First-principles data

compound	symmetry	theory	mean Ho on-site force constant [N/m]	mean V on-site force constant [N/m]	mean O on-site force constant [N/m]
HoVO3	Pnma	r²SCAN+U	219	335	195